At the hybrid DFT (HSE06) level, Ga on Mg's site next to N on O's site in MgO (Fm-3m) (charge +1, spin 1/2, about C2v symmetry, nucleus: Mg with 5 O at 2.04 to 2.13 Å and 1 N at 2.17 Å, 2.17 Å from the atom with the most spin, mean of 4 alike) (remark: the isotropic part lacks core polarization) shows an isotropic ²⁵Mg hyperfine coupling a of -0.33 MHz and an axial ²⁵Mg hyperfine coupling b (A∥ = a + 2b) of -1.01 MHz.